Simulation summary

Task: estimate the DFT-LDA result for the (110) surface plane of galena (PbS) (space group Fm-3m) (thickness t = 12.7 Å) (remark: doubtful: it includes the strain energy of another functional's geometry).
Answer: specific surface energy 0.5 J m⁻²

Task: estimate the HSE06@PBE result for a free-standing 2D crystal of Tl2O.
Answer: electron affinity (EA) 3.8 eV

Task: estimate the DFT (PBE) result for the (10-10) surface plane of Hf2S (space group P6_3/mmc) (thickness t = 5.9 Å).
Answer: specific surface energy 2.0 J m⁻²

Q: What does HSE06@PBE give for ordered AlP0.5As0.5 (space group R3m)?
A: The calculated max. energy gap near EF is 2.040 eV and the calculated HOMO-LUMO gap is 2.040 eV.